First-principles data

LAK on r2SCAN geometries gives an O atom (bonded to 1 Ga and 2 Zn; 3.37 Å from the defect) at interstitial H (charge -1; as a hydroxyl; nearest metals Ga at 2.5 Å, Ga at 2.7 Å, In at 2.7 Å, Ga at 3.3 Å and Zn at 3.3 Å) in low-density a-InGaZnO₄ (ρ = 5.24 g/cm³) (remark: such values missed their lab check; a learned potential made the glass; metals trap two of the electrons, and in HSE06 such forms are almost never as stable as charge +1; includes a lasting rearrangement of the glass) a quadrupole coupling C_Q of ¹⁷O of 4.61 MHz.